Within PBEsol, MgZrN2 (R-3m) is found to have a static dielectric constant κ of 48.
Within PBE+D3(BJ), δ2-molybdenum mononitride is found to have a D(E) averaged from about 0.2 eV below to about 0.2 eV above EF of 0.473 states/eV per atom and a Fermi-surface average of vF of 6.875 10⁵ m/s.
Within PBEsol, Cd2Sb2O7 (cadmium pyroantimonate) (Fd-3m) (uniaxial [001] strain of +2%) is found to have a calculated density of 6.942 g cm⁻³, an average distance from each atom to its closest neighbor of 2.055 angstrom, a minimum first-shell coordination distance d_min of Cd of 2.242 angstrom, a maximum first-shell bond length around cadmium of 2.242 angstrom and an average lateral strain of -0.566 %.
Within PBE+D3, P-gold(I) bromide ((001) in-plane biaxial strain of -2.4%) is found to have a CBM effective mass of 0.51 mₑ.